Calculated properties

According to DFT-PBEsol, wurtzite AlN with Li on 2.08% of the cation sites and Si on 4.17% of the cation sites (stress-free, one quasi-random Al45Si2LiN48 cell) (remark: the same calculation in r2SCAN+rVV10 missed its lab check) has an electromechanical coupling kt² of 7.8 %.
According to hybrid DFT (HSE06), wz-Al0.75Sc0.25N with a cation-site Y concentration of 16.7% (fully relaxed, single Al28Sc12Y8N48 SQS) (remark: the same calculation in r2SCAN+rVV10 missed its lab check) has an electromechanical coupling kt² of 21.4 %.
At the DFT (LDA) level, wurtzite Al0.83Sc0.17N with Ga on 8.33% of the cation sites (stress-free, one quasi-random Al36Sc8Ga4N48 cell) (remark: the same calculation in r2SCAN+rVV10 missed its lab check) shows an electromechanical coupling kt² of 12.8 %.
According to r2SCAN+rVV10, Ca and Ti co-doped wurtzite AlN (8.33% and 8.33% of cation sites, respectively) ((0001)-oriented film at +3% biaxial strain, single Al40Ca4Ti4N48 special quasirandom structure) (remark: this method missed its lab check) has an electromechanical coupling kt² of 20.3 %.
According to DFT-PBEsol, wz-Al0.75Sc0.25N with a cation-site Ga concentration of 16.7% ((0001)-oriented film at 0% biaxial strain, single Al28Sc12Ga8N48 special quasirandom structure) (remark: the same calculation in r2SCAN+rVV10 missed its lab check) has an electromechanical coupling kt² of 13.9 %.
According to DFT (r2SCAN), wz-AlN with a cation-site In concentration of 33.3% ((0001)-oriented film at 0% biaxial strain, single Al32In16N48 special quasirandom structure) (remark: the same calculation in r2SCAN+rVV10 missed its lab check) has an electromechanical coupling kt² of 4.9 %.
At the r2SCAN+rVV10 level, wz-Al0.75Sc0.25N with a cation-site Ga concentration of 8.33% ((0001)-oriented film at -1% biaxial strain, single Al32Sc12Ga4N48 special quasirandom structure) (remark: this method missed its lab check) shows an electromechanical coupling kt² of 10.5 %.
According to DFT (LDA), GaN (wurtzite), Sc content 25% of all cation sites, adjacent basal planes filled in turn by Sc (Ga36Sc12N48 supercell, cell shape and volume relaxed to zero stress) (remark: not checked against measurements) has an electromechanical coupling kt² of 2.1 %.